When Al4As3P in P-43m is calculated with LAK, the bulk modulus K is 78 GPa.
When Hf3Rh3SiGe2 in P-6 is calculated with PET-MAD-S 1.6 (machine-learned potential), the bulk modulus K is 160 GPa.